Task: estimate the r2SCAN result for trigonal CsKNaSb in P$\bar{3}$m1, no. 164 (remark: without LO-TO splitting).
Answer: top zone-centre optical mode 143 cm-1

Task: estimate the PBEsol result for tetragonal HfCr$_3$N$_2$ in P4mm, no. 99 (remark: doubtful; without LO-TO splitting).
Answer: top zone-centre optical mode 715 cm-1

Task: estimate the PBEsol result for Mn2Fe3Pd2Ni3 in P4/mmm (remark: without LO-TO splitting).
Answer: top zone-centre optical mode 282 cm-1

Q: What does PET-OMat-S (machine-learned potential) give for tetragonal Au$_3$AgIn$_5$ in I$\bar{4}$m2, no. 119 (remark: without LO-TO splitting)?
A: The top zone-centre optical mode is 142 cm-1.

Task: estimate the HSE06 result for tetragonal TiMo$_5$Al$_2$ in P$\bar{4}$m2, no. 115 (remark: without LO-TO splitting).
Answer: top zone-centre optical mode 351 cm-1

Task: estimate the SevenNet-l3i5 (machine-learned potential) result for orthorhombic W$_3$VN$_4$ in Fmm2, no. 42 (remark: without LO-TO splitting).
Answer: top zone-centre optical mode 625 cm-1

Task: estimate the PET-OMAD-S (machine-learned potential) result for hexagonal Hf$_4$CdC$_3$ in P6$_3$/mmc, no. 194 (remark: without LO-TO splitting).
Answer: top zone-centre optical mode 627 cm-1

Task: estimate the PBEsol result for Ni7Co in R-3m (remark: without LO-TO splitting).
Answer: top zone-centre optical mode 272 cm-1

Task: estimate the PET-OMat-S+D3(BJ) (machine-learned potential) result for monoclinic ordered Cd$_{0.2}$Mg$_{0.4}$Zn$_{0.4}$Se$_{0.2}$Te$_{0.8}$ in Cm, no. 8 (remark: without LO-TO splitting).
Answer: top zone-centre optical mode 302 cm-1

Task: estimate the MACE-MPA-0 (machine-learned potential) result for Ca2Ni3CuSnSi in P3m1 (remark: without LO-TO splitting).
Answer: top zone-centre optical mode 272 cm-1

Q: What does SevenNet-l3i5 (machine-learned potential) give for tetragonal AgCu$_2$ZrSe$_4$ in I$\bar{4}$2m, no. 121 (remark: without LO-TO splitting)?
A: The top zone-centre optical mode is 223 cm-1.

Q: What does PBEsol give for tetragonal MgRuNi$_2$C in P4/mmm, no. 123 (remark: without LO-TO splitting)?
A: The top zone-centre optical mode is 570 cm-1.